Calculated properties

1. gold (Fm-3m), As_Au at the (111) intrinsic stacking fault: r²SCAN (VASP) Bader charge of As at the site nearest the fault plane 0.2 e, closest arsenic–gold contact at the position nearest the plane of the fault 2.860 Å, As off-site displacement (site nearest the fault plane) 0.11 Å, Q_Bader(As), far from the fault 0.2 e, d_min(As–Au) far from the fault 2.922 Å, As off-site displacement (far from the fault plane) 0.00 Å
2. germanium (Fd-3m), As_Ge at the (111) CTB, charge +1: r²SCAN (VASP) Bader charge of As at the site nearest the fault plane -0.4 e, closest arsenic–germanium contact at the position nearest the plane of the fault 2.507 Å, As off-site displacement (site nearest the fault plane) 0.00 Å, Q_Bader(As), far from the fault -0.4 e, d_min(As–Ge) far from the fault 2.506 Å, As off-site displacement (far from the fault plane) 0.00 Å
3. gallium(III) arsenide (F-43m), As_Ga at the (111) CTB, a rotation twin, charge 0: r²SCAN (VASP) Bader charge of As at the site nearest the fault plane 0.2 e, closest As–As contact distance (site nearest the fault plane) 2.596 Å, As off-site displacement (site nearest the fault plane) 0.01 Å, Q_Bader(As), far from the fault 0.2 e, shortest As–As neighbour distance d_min at a site remote from the fault 2.599 Å, As off-site displacement (far from the fault plane) 0.01 Å
4. aluminum nitride, As_N, charge 0, atom: As with 4 Al at 2.23 to 2.27 Å, part of the defect: DFT-r2SCAN ground-state q_Bader(As) -2.20 e